Calculated properties

Task: estimate the DFT (PBEsol) result for the platinum palladium silicide PtPdSi4 (P4/mmm, no. 123) (at 10 GPa).
Answer: lowest zone-center optical phonon frequency (negative if imaginary) 83.18 cm-1